DFT results

Calculations on a CZTSe(100)/Bi2OS2(001) stack with r²SCAN+rVV10 yield a work of separation of 0.277 J/m², a shortest distance across of 2.20 Å and an interface dipole of 0.407 eV.
With r²SCAN+rVV10, we obtain for a sodium(110)/zinc(10-10) stack, coincidence cell 4 a work of separation of 0.984 J/m², a shortest distance across of 2.88 Å and a contact potential of -1.39 eV.
With r²SCAN+rVV10, we obtain for a silver(100)/Bi2Se3O10(110) stack, coincidence cell 2 a shortest distance across of 2.38 Å and an interface dipole of -0.168 eV.
Calculations on a ScAl3N4(010) [wurtzite (11-20)]/Y3GaO6(110) stack with r²SCAN+rVV10 yield a work of separation of 1.84 J/m², a shortest distance across of 1.79 Å and an interface dipole of 0.448 eV.